Calculated properties

compound; space group; system; functional; remark; surface energy [J m⁻²]; measured
AlBP2; Pmn21; (100) surface, 15.5 Å film; MACE-MPA-0 (machine-learned potential); -; 0.39; -
In2SbSe (110) surface; P4/mmm, #123; slab thickness = 14.8 Å; hybrid DFT (HSE06); doubtful: it includes the strain energy of another functional's geometry; 0.20; -
TaFeB4 (11-20) surface; P6/mmm, #191; slab thickness = 9.3 Å; DFT (PBEsol); -; 2.97; -
Mg3La2Pd2 (100) surface; C2/m, #12; slab thickness = 14.4 Å; rev-vdW-DF2; doubtful: it includes the strain energy of another functional's geometry; 1.13; -
Pd8Si2P; C2/m; (110) surface, 3.9 Å film; DFT (r2SCAN); -; 1.54; -
FeIr5; Cm; (010) surface, 5.4 Å film; DFT (r2SCAN); -; 3.06; -
Ba2MgF6; I4/mmm; (100) surface, 6.0 Å film; optPBE-vdW; doubtful: it includes the strain energy of another functional's geometry; 0.73; -
Sc4FeAl3 (110) surface; P4/mmm, #123; slab thickness = 4.5 Å; DFT (PBEsol); -; 1.45; -
KMnO4; Pnma; (001) surface, 11.1 Å film; DFT (PBEsol); -; 0.12; -
WRh3; P63/mmc; (10-11) surface, 9.6 Å film; DFT (r2SCAN); -; 3.06; -
AgCrTe2; R-3m; (11-20) surface, 3.9 Å film; hybrid DFT (HSE06); doubtful: it includes the strain energy of another functional's geometry; 0.37; -
Zr3O2; R-3c; (10-11) surface, 6.9 Å film; DFT (PBEsol); -; 1.86; -
RuIr2NiAl4; P4mm; (110) surface, 10.5 Å film; SOGGA; doubtful: it includes the strain energy of another functional's geometry; 2.41; -
Pd2Sn (10-10) surface; P-62m, #189; slab thickness = 6.4 Å; DFT (r2SCAN); -; 1.31; -
AuCu (001) surface; I41/amd, #141; slab thickness = 12.0 Å; EAM (force field); -; 1.43; -
rock-salt TaC (001) surface; Fm-3m, #225; slab thickness = 8.9 Å; PET-OMAD-S (machine-learned potential); -; 1.63; TaC (phase not stated): mean surface energy = 1.29 J/m² (1373 K)
Hf2PdGe2 (100) surface; P4/mbm, #127; slab thickness = 6.5 Å; hybrid DFT (HSE06); doubtful: it includes the strain energy of another functional's geometry; 1.86; -
TaMo2CN2 (11-20) surface; P-6m2, #187; slab thickness = 5.8 Å; DFT (r2SCAN); -; 3.09; -
Au8Ag3In2 (110) surface; Cmmm, #65; slab thickness = 21.0 Å; AM05; doubtful: it includes the strain energy of another functional's geometry; 0.99; -
CoTeO3; Pnma; (100) surface, 12.0 Å film; DFT (r2SCAN); not the ground state; 0.56; -
Mg4Co; C2/c; (001) surface, 11.7 Å film; DFT (LDA); doubtful: it includes the strain energy of another functional's geometry; 1.04; -
Y5RuIr4 (101) surface; P4/mmm, #123; slab thickness = 13.3 Å; MACE-MPA-0 (machine-learned potential); -; 1.79; -
Ba3Ag2Sn2 (010) surface; C2/m, #12; slab thickness = 12.4 Å; DFT (r2SCAN); -; 0.64; -
RuPt8; I4/mmm; (110) surface, 11.7 Å film; GAM; doubtful: it includes the strain energy of another functional's geometry; 1.59; -